Simulation summary

We ran r²SCAN on the (101) surface of tetragonal CaPdBN (P4/nmm, no. 129) (terminated by Ca over Pd) and found that its work function is 2.6 eV.

When the (0001) surface of LaAuIn (P-62m) (ending in La3Au over Au2In3) is calculated with r²SCAN, the work function is 2.8 eV.

We ran r²SCAN on the (001) surface of orthorhombic TiIrP (Pnma, no. 62) (terminated by Ti over P) and found that its work function is 4.2 eV.

When the (0001) surface of hexagonal YHg2 (P6/mmm, no. 191) (terminated by Y over 2 Hg) is calculated with r²SCAN, the work function is 2.7 eV.